Within transition-state theory on r2SCAN+rVV10, the etch step (*N)2(*NH)SiCl + HF(g) + H2O(g) → (*N)2(*NH)SiF + HCl(g) + H2O(g) (HF replacing Cl, with H2O as the proton's relay) on β-Si3N4(0001) with a mixed termination of 6.0 NH2 nm⁻² and 6.0 NH nm⁻² (in-plane cell area of 1.50 nm²) (remark: this method missed its lab check on barriers; a higher saddle may lie on the way) is found to have a log10 of the rate constant of crossing the barrier in s⁻¹ (from the adsorbed state, 25 °C) of -18.7, a log10 of the rate constant of crossing the barrier in s⁻¹ (from the adsorbed state, 250 °C) of -4.7 and a log10 of the rate constant of crossing the barrier in s⁻¹ (from the adsorbed state, 600 °C) of 2.8. Within transition-state theory on rev-vdW-DF2//r2SCAN+rVV10, the etch step *RuO3 + *Cl → RuO3Cl(g) (the Ru is an adatom, and takes Cl from the terrace) on Ru(10-10) with 1.1 Cl/nm² on the terrace (cell area 0.92 nm²) (remark: not checked against measurements; its electronic state is in doubt; r2SCAN+rVV10's magnetism here may be an artefact; the products lie above the transition state; the saddle may be that of another motion) is found to have a log10 of the rate constant of crossing the barrier in s⁻¹ (25 °C) of 3.7, a log10 of the rate constant of crossing the barrier in s⁻¹ (250 °C) of 7.6 and a log10 of the rate constant of crossing the barrier in s⁻¹ (600 °C) of 9.6.